DFT results

DFT-PBEsol predicts that orthorhombic Ti6CrMn5 (#65) (remark: without LO-TO splitting) has a top zone-centre optical mode of 316 1/cm.